Computed values

r2SCAN meta-GGA run on tetragonal BeHgF4 (space group I41/a, no. 88) finished: total magnetic moment per atom = 0.00 μB/atom
rev-vdW-DF2 run on CaPdBr6 (space group R-3) finished: total magnetic moment per atom = 0.00 μB/atom